Within optPBE-vdW, MoPt2Se4Te2 (C2/m, No. 12) is found to have a near-Fermi-level density of states (DOS, window half-width ≈ 0.2 eV) of 0.386 states/eV per atom, a spin polarization near the Fermi level of 50.67 % and a largest atomic spin magnetic moment of 1.840 μB.

Within DFT-PBEsol, SrMgLaIn (P4mm, No. 99) is found to have a near-Fermi-level density of states (DOS, window half-width ≈ 0.2 eV) of 0.818 states/eV per atom, a Fermi-surface average of v_F of 2.785 10⁵ m/s, a Voigt–Reuss–Hill shear modulus of 16.13 GPa, a VRH Young's modulus of 41.58 GPa, an elastic stiffness c11 of 42.11 GPa and an elastic stiffness c12 of 27.23 GPa.

Within optB88-vdW, Ti4GaGe (P4/mmm, No. 123) is found to have a near-Fermi-level density of states (DOS, window half-width ≈ 0.2 eV) of 0.649 states/eV per atom.

Within DFT-r2SCAN, Nb2Si3C5 (P3m1, No. 156) is found to have a near-Fermi-level density of states (DOS, window half-width ≈ 0.2 eV) of 0.353 states/eV per atom.

Within TM, CoMoCu (P4/nmm, No. 129) (constrained to the TiMoCu lattice) is found to have a near-Fermi-level density of states (DOS, window half-width ≈ 0.2 eV) of 0.828 states/eV per atom.

SnSi3Ge4 (P3m1, No. 156) was studied in WC, where its near-Fermi-level density of states (DOS, window half-width ≈ 0.2 eV) equals 0.105 states/eV per atom.

Within optB86b-vdW, MgSc2C (R-3m, No. 166) (constrained to the MgSc2O lattice) is found to have a near-Fermi-level density of states (DOS, window half-width ≈ 0.2 eV) of 0.793 states/eV per atom and a Fermi-surface average of v_F of 2.442 10⁵ m/s.

CoCuAl2 (Cmme, No. 67) was studied in MN12-SX, where its near-Fermi-level density of states (DOS, window half-width ≈ 0.2 eV) equals 0.066 states/eV per atom.

Nb5Mn (Cmmm, No. 65) was studied in DFT-r2SCAN, where its near-Fermi-level density of states (DOS, window half-width ≈ 0.2 eV) equals 0.931 states/eV per atom.

In5NAs3Sb (R3m) was studied in DFT-r2SCAN, where its near-Fermi-level density of states (DOS, window half-width ≈ 0.2 eV) equals 0.084 states/eV per atom.

Within DFT (LDA), SnGe5Si2 (P3m1, No. 156) is found to have a near-Fermi-level density of states (DOS, window half-width ≈ 0.2 eV) of 0.083 states/eV per atom.

LaMgNi2Ga2 (P-3m1) (at 9 GPa) was studied in AM05, where its near-Fermi-level density of states (DOS, window half-width ≈ 0.2 eV) equals 0.577 states/eV per atom.